DFT results

amorphous HfO₂ with 6.7 F/nm², reaction HfCl* + F* + SiCl4(g) → HfCl2* + SiFCl3(g) at a top Hf atom (originally bonded to 5 F and 1 O), A = 1.19 nm² per surface cell | RPBE//r2SCAN+rVV10 (remark: not checked against measurements; a state may be metastable; one patch of a glass that a learned potential made; the surface is metastable, as it has a lower form) | reaction energy of the ligand uptake step -0.16 eV